Zr4Ir2Co (space group #166), at 8 GPa by PBEsol+DMFT => largest lasting moment of a d shell in the paramagnet 0.661 μB, largest instantaneous moment of a d shell 1.550 μB, mass enhancement of the quasiparticles 1.492
ScRhGa (space group #62) by PBEsol+DMFT => largest lasting moment of a d shell in the paramagnet 0.022 μB, largest instantaneous moment of a d shell 1.181 μB, mass enhancement of the quasiparticles 1.025
LaCr2Si2 (space group I4/mmm), +1.6% uniaxial strain along [110], other dimensions held by PBEsol+DMFT => largest lasting moment of a d shell in the paramagnet 2.586 μB, largest instantaneous moment of a d shell 3.128 μB
Mn4GaSn (space group #65) by PBEsol+DMFT => largest lasting moment of a d shell in the paramagnet 0.693 μB, largest instantaneous moment of a d shell 2.142 μB, mass enhancement of the quasiparticles 1.848
Co2Pd2Cu (space group #107) by PBEsol+DMFT => largest lasting moment of a d shell in the paramagnet 1.335 μB, largest instantaneous moment of a d shell 1.802 μB, mass enhancement of the quasiparticles 3.267
TiPtSe3Te (space group #8), at 1.5 GPa by PBEsol+DMFT => largest lasting moment of a d shell in the paramagnet 0.046 μB, largest instantaneous moment of a d shell 1.521 μB, mass enhancement of the quasiparticles 1.034
Co6PtPd (space group P4/mmm) by PBEsol+DMFT => largest lasting moment of a d shell in the paramagnet 1.187 μB, largest instantaneous moment of a d shell 1.748 μB, mass enhancement of the quasiparticles 2.773
Ta6FeBi2 (space group P-62m) by PBEsol+DMFT => largest lasting moment of a d shell in the paramagnet 0.186 μB, largest instantaneous moment of a d shell 1.744 μB, mass enhancement of the quasiparticles 1.062
CrAg3Te4 (space group #111) by PBEsol+DMFT => largest lasting moment of a d shell in the paramagnet 2.384 μB, largest instantaneous moment of a d shell 3.013 μB
Rh4AuIn3 (space group P4/mmm) by PBEsol+DMFT => largest lasting moment of a d shell in the paramagnet 0.065 μB, largest instantaneous moment of a d shell 1.157 μB, mass enhancement of the quasiparticles 1.183
Co2Pt2NiAl5 (space group #38), uniaxial [010] strain of +1.2% by PBEsol+DMFT => largest lasting moment of a d shell in the paramagnet 0.301 μB, largest instantaneous moment of a d shell 1.359 μB, mass enhancement of the quasiparticles 1.345
Mn5Al (space group #65) by PBEsol+DMFT => largest lasting moment of a d shell in the paramagnet 2.642 μB, largest instantaneous moment of a d shell 3.037 μB
FePdNi (space group #38) by PBEsol+DMFT => largest lasting moment of a d shell in the paramagnet 2.662 μB, largest instantaneous moment of a d shell 2.840 μB
FePdN2 (space group I-42d) by PBEsol+DMFT => largest lasting moment of a d shell in the paramagnet 0.323 μB, largest instantaneous moment of a d shell 1.899 μB, mass enhancement of the quasiparticles 1.266
MnFe3PtNi (space group Pmm2) by PBEsol+DMFT => largest lasting moment of a d shell in the paramagnet 2.044 μB, largest instantaneous moment of a d shell 2.626 μB
Ti5WRu4 (space group #123), at 2 GPa by PBEsol+DMFT => largest lasting moment of a d shell in the paramagnet 0.054 μB, largest instantaneous moment of a d shell 1.578 μB, mass enhancement of the quasiparticles 1.087
Fe10CoNi (space group #2) by PBEsol+DMFT => largest lasting moment of a d shell in the paramagnet 2.043 μB, largest instantaneous moment of a d shell 2.485 μB
Lu3RhO (space group #167) by PBEsol+DMFT => largest lasting moment of a d shell in the paramagnet 0.030 μB, largest instantaneous moment of a d shell 1.219 μB, mass enhancement of the quasiparticles 1.013
Sr2HfNiO6 (space group #225) by PBEsol+DMFT => largest lasting moment of a d shell in the paramagnet 0.000 μB, largest instantaneous moment of a d shell 1.169 μB
Sr2Rh2Ni (space group #71) by PBEsol+DMFT => largest lasting moment of a d shell in the paramagnet 0.299 μB, largest instantaneous moment of a d shell 1.084 μB, mass enhancement of the quasiparticles 1.520
V2CrTe6 (space group #12) by PBEsol+DMFT => largest lasting moment of a d shell in the paramagnet 3.110 μB, largest instantaneous moment of a d shell 3.383 μB
TlAgMnSnBr6 (space group #146) by PBEsol+DMFT => largest lasting moment of a d shell in the paramagnet 4.858 μB, largest instantaneous moment of a d shell 4.873 μB
Co2Al3 (space group #164) by PBEsol+DMFT => largest lasting moment of a d shell in the paramagnet 0.173 μB, largest instantaneous moment of a d shell 1.333 μB, mass enhancement of the quasiparticles 1.338
VCrFe4Pt18 (space group I4/mmm) by PBEsol+DMFT (remark: not the ground state) => largest lasting moment of a d shell in the paramagnet 3.523 μB, largest instantaneous moment of a d shell 3.760 μB
Mn3FeNi4 (space group #10) by PBEsol+DMFT => largest lasting moment of a d shell in the paramagnet 3.485 μB, largest instantaneous moment of a d shell 3.649 μB
h-TiAl2 by PBEsol+DMFT => largest lasting moment of a d shell in the paramagnet 0.110 μB, largest instantaneous moment of a d shell 1.650 μB, mass enhancement of the quasiparticles 1.154
FeIr3 (space group Pm-3m), +1.5% uniaxial strain along [110] by PBEsol+DMFT => largest lasting moment of a d shell in the paramagnet 0.873 μB, largest instantaneous moment of a d shell 2.066 μB, mass enhancement of the quasiparticles 1.443
HTT La2NiO4, [100], [001] shear strain component = +3.6% by PBEsol+DMFT (remark: not the ground state) => largest lasting moment of a d shell in the paramagnet 1.825 μB, largest instantaneous moment of a d shell 1.880 μB
Zr6CrSb2 (space group #189), uniaxial [1-100] strain of -0.5% by PBEsol+DMFT => largest lasting moment of a d shell in the paramagnet 0.458 μB, largest instantaneous moment of a d shell 2.088 μB, mass enhancement of the quasiparticles 1.085
ordered Zr0.5Ti0.5TaO4 (space group #10), at 7.5 GPa by PBEsol+DMFT => largest lasting moment of a d shell in the paramagnet 0.812 μB, largest instantaneous moment of a d shell 1.350 μB, mass enhancement of the quasiparticles 2.092
CoIrGe2 (space group #4), uniaxial [001] strain of -0.8% by PBEsol+DMFT => largest lasting moment of a d shell in the paramagnet 0.143 μB, largest instantaneous moment of a d shell 1.367 μB, mass enhancement of the quasiparticles 1.268
Fe4ZnGa3 (space group #166), -2.4% axial strain along [1-100] at fixed cross-section by PBEsol+DMFT => largest lasting moment of a d shell in the paramagnet 0.975 μB, largest instantaneous moment of a d shell 1.896 μB, mass enhancement of the quasiparticles 2.091